K6PbO5 (I4mm) was studied in r²SCAN, where its average QTAIM charge of K equals 0.80 e, its average QTAIM charge of Pb equals 1.86 e and its average QTAIM charge of O equals -1.33 e.
Within r²SCAN, BiCdIrO6 (P-31c) is found to have an ab-plane hole mass of 1.1 m_0 and a c-axis hole effective mass of 6.6 m_0.
La2CoNiSn4 (Amm2) was studied in r²SCAN, where its shear modulus G equals 39.7 GPa, its E-modulus equals 102 GPa, its lateral contraction ratio ν equals 0.28, its ρ<sub>calc</sub> equals 7.61 g/cm^3, its bulk modulus equals 77.0 GPa and its A^U equals 0.20.
Within r²SCAN + SOC, C<sub>16</sub>H<sub>10</sub>F<sub>2</sub>O<sub>3</sub> (#2) is found to have a band gap E<sub>g</sub> including spin-orbit coupling (r2SCAN) of 2.42 eV.
magnesium ruthenium germanide (Mg<sub>2</sub>RuGe<sub>2</sub>) (#12) was studied in r²SCAN, where its number of 4d electrons per ruthenium atom in filled states equals 7.7, its ruthenium 4d band centre (filled states only, Fermi level at zero) equals -2.40 eV, its number of 4s electrons per germanium atom in filled states equals 1.5, its germanium 4s band centre (filled states only, Fermi level at zero) equals -8.98 eV, its number of 4p electrons per germanium atom in filled states equals 3.4 and its germanium 4p band centre (filled states only, Fermi level at zero) equals -3.40 eV.
NaLiTlCl3 (P21/m) was studied in r²SCAN+rVV10 shifted to the HSE06 gap, where its E<sub>onset</sub> (direct absorption, α = 1/μm) equals 5.12 eV, its calculated onset energy in excess of the band gap E<sub>g</sub> equals 0.04 eV, its E<sub>onset</sub> (direct absorption, α = 10/μm) equals 5.62 eV, its direct contribution to the absorption coefficient at 589 nm equals 0.00 per μm and its ideal solar cell efficiency for a 0.5 μm thick absorber with direct absorption only equals 0.0 %.
LaRbTeBr<sub>2</sub> (#63) was studied in r²SCAN + SOC, where its band gap E<sub>g</sub> including spin-orbit coupling (r2SCAN) equals 1.30 eV.
MnPdAuZn (I-4m2) was studied in r²SCAN, where its spectral reflectance R(λ) at 450 nm equals 46 %, its spectral reflectance R(λ) at 550 nm equals 51 %, its spectral reflectance R(λ) at 633 nm equals 60 % and its spectral reflectance R(λ) at 650 nm equals 61 %.
The 193Ir Mössbauer parameters of strontium iridium silicide (SrIr<sub>3</sub>Si<sub>2</sub>) (#191) was studied in r²SCAN, where its chemical isomer shift of Ir relative to iridium metal equals -0.17 mm/s.
Within r²SCAN, CuZnRhO4 (Imma) is found to have a d(log moment)/d(log volume) of 0.05 and a bulk modulus of 189 GPa.
Within r²SCAN, BaCuSn<sub>2</sub> intermetallic (#63) is found to have a lightness in the CIE L*a*b* color space of 77, a redness (a*) of 2, a b* (CIELAB color) of -4 and a chroma (C*<sub>ab</sub>) of 5.
lithium protactinium iridium oxide (Li<sub>2</sub>PaIrO<sub>6</sub>) (#148) was studied in r²SCAN, where its electron mass m* in the basal (ab) plane equals 6.3 m_0 and its electron effective mass along the c axis equals 7.0 m_0.
cerium thorium silicide (Ce<sub>2</sub>ThSi<sub>6</sub>) (#191) was studied in r²SCAN, where its number of 5d electrons per cerium atom in filled states equals 2.4, its cerium 5d band centre (filled states only, Fermi level at zero) equals -2.78 eV, its number of 4f electrons per cerium atom in filled states equals 1.1, its cerium 4f band centre (filled states only, Fermi level at zero) equals -0.44 eV, its number of 6d electrons per thorium atom in filled states equals 2.9 and its thorium 6d band centre (filled states only, Fermi level at zero) equals -2.99 eV.
calcium palladium arsenide (Ca<sub>3</sub>Pd<sub>4</sub>As<sub>4</sub>) (#47) was studied in r²SCAN, where its ε<sub>2</sub>^inter(3 eV) equals 8.7 and its ε<sub>2</sub>^inter(5 eV) equals 6.0.
Mn<sub>2</sub>Pd<sub>6</sub>Ag intermetallic (#12) was studied in r²SCAN, where its V/N equals 15 Å³ per atom.
Gd3BiO3 (C2/m) was studied in r²SCAN, where its maximum sphere-projected spin moment equals 6.86 μ_B.